Calculations on monoclinic RuPtIr2Si8 (P2/m, #10) (under an applied pressure of 2.5 GPa) with LDA (VWN) yield a D(E) averaged from about 0.4 eV below to about 0.4 eV above E$_F$ of 0.359 states/eV per atom.
Calculations on the platinum palladium nickel silicide Pt$_3$Pd$_4$NiSi$_8$ (Pm, No. 6) (+3% uniaxial strain along [100]) with DFT-r2SCAN yield a D(E) averaged from about 0.4 eV below to about 0.4 eV above E$_F$ of 0.242 states/eV per atom.
Calculations on the tantalum tungsten silicide Ta$_3$WSi$_2$ (C2, No. 5) with optB88-vdW yield a D(E) averaged from about 0.4 eV below to about 0.4 eV above E$_F$ of 0.650 states/eV per atom.
With DFT-PBEsol, we obtain for Hf3Mo2CrN6 (P3m1) (+2% uniaxial strain along [11-20]) (remark: not the ground state) a D(E) averaged from about 0.4 eV below to about 0.4 eV above E$_F$ of 0.420 states/eV per atom, a spin polarization ratio near the Fermi energy of 6.12 %, a largest local magnetic moment (spin contribution) of 1.714 Bohr magnetons, a strain energy per atom of 4.758 meV/atom and a uniaxial stress σ (positive in tension) of 7.211 GPa.
Calculations on WZrGe$_2$Si$_2$ (Amm2, No. 38) (on the lattice of WMoGe2Si2) with DFT-r2SCAN yield a D(E) averaged from about 0.4 eV below to about 0.4 eV above E$_F$ of 0.288 states/eV per atom.
With DFT-PBEsol, we obtain for Al$_2$Au intermetallic (I4/mcm, No. 140) a D(E) averaged from about 0.4 eV below to about 0.4 eV above E$_F$ of 0.341 states/eV per atom.
Calculations on the cobalt nickel oxide CoNiO$_2$ (P2/m, No. 10) (+2.4% biaxial strain in the (100) plane) with DFT-PBE (remark: doubtful) yield a D(E) averaged from about 0.4 eV below to about 0.4 eV above E$_F$ of 0.868 states/eV per atom.
Calculations on Ta6NbC7 (Immm) (+1% biaxial strain in the (010) plane) with DFT-r2SCAN yield a D(E) averaged from about 0.4 eV below to about 0.4 eV above E$_F$ of 0.315 states/eV per atom, a strain energy per atom of 5.802 meV/atom and an average of the two in-plane principal stresses (tension taken as positive) of 8.046 GPa.